Calculated properties

r2SCAN gives the Ac-Tl-Al compound Ac₅TlAl₅ (No. 187) an interband ε2 (3 eV) of 18 and an interband ε2 (5 eV) of 3.8. r²SCAN+rVV10 gives C₄H₄ClCuN₂S (No. 2) an energy above hull of 239 meV/atom, a cohesive energy of 4.62 eV/atom and a density of 2.30 g/cm³. r2SCAN predicts that the Sr-Ca compound Sr₇Ca₅ (No. 65) (remark: metallic, and in good metals electrons carry most of the heat) has a bulk over shear modulus of 1.92, a longitudinal sound speed of 3.28 km/s, a transverse sound speed of 1.82 km/s, a mean sound speed of 2.02 km/s, a Debye temperature of 163 K and a minimum lattice thermal conductivity of 0.28 W/(m K). r²SCAN+U+rVV10 gives the potassium thallium vanadium chloride KTl₂VCl₅ (No. 71) an energy above hull of 46 meV/atom, a density of 4.36 g/cm³ and a formation energy with spin-orbit coupling of -1.482 eV/atom. r²SCAN+U+rVV10 shifted to the HSE06 gap gives CrVO₂Cl₂ (No. 25) an onset of direct absorption at 1 per μm of 3.21 eV, a theoretical onset above band gap of 0.20 eV, an onset of direct absorption at 10 per μm of 3.96 eV, a direct absorption at 589 nm of 0.00 per μm and an efficiency of an ideal solar cell 0.5 μm thick by direct absorption of 1.9 %. r2SCAN predicts that the magnesium iron cobalt phosphide MgFeCoP₂ (No. 119) has a mean Bader basin volume (Mg) of 5.6 Å³, a mean Bader basin volume (Fe) of 11.7 Å³, a mean Bader basin volume (Co) of 11.9 Å³ and a mean Bader basin volume (P) of 16.8 Å³. r²SCAN+rVV10 gives cubic cesium tin(IV) bromide an elastic constant (C11) of 22.7 GPa, an elastic constant (C12) of 11.4 GPa and an elastic constant (C44) of 11.3 GPa. HSE06 predicts that Cs2TaClF6 (C2/m) has a theoretical band gap of 4.64 eV. r2SCAN predicts that the yttrium zirconium iron boride YZrFe₈B₂ (No. 191) has a volume of 12.7 Å³/atom. r2SCAN gives the Ti-Fe-Pd-Ga compound TiFePdGa (No. 216) an absorption of a small sphere in water (400 to 700 nm) of 12 μm²/μm³ and an absorption of a small sphere in water (700 to 1350 nm) of 5.2 μm²/μm³. r²SCAN+rVV10 predicts that YbSe₄Cl₆ (No. 2) has a mean Bader charge (Yb) of 1.98 e, a mean Bader charge (Se) of 0.36 e and a mean Bader charge (Cl) of -0.57 e. r2SCAN gives SrPd3As2 (C2/m) a permittivity at 633 nm (ε1) of -2.5 and a permittivity at 633 nm (ε2) of 9.1. r2SCAN predicts that the Sr-Zn-In compound Sr₃Zn₂In₃ (No. 63) has a plasma frequency of 3.02 eV, a rms Fermi velocity of 3.80 ×10⁵ m/s, a resistivity times mean free path of 22.9 ×10⁻¹⁶ Ω m², a lowest plasma frequency of 2.23 eV, a highest plasma frequency of 3.94 eV and a resistivity times mean free path along best axis of 13.4 ×10⁻¹⁶ Ω m². r²SCAN+rVV10 gives Zr₃Te₄S₂ (No. 156) a volume of 28.2 Å³/atom. r2SCAN gives ZrAuIn (F-43m) a volume of 22.5 Å³/atom. r2SCAN gives GaV4S8 (F-43m) a wavelength (dip in reflectance) of 400 nm and a reflectance (dip in reflectance) of 28 %.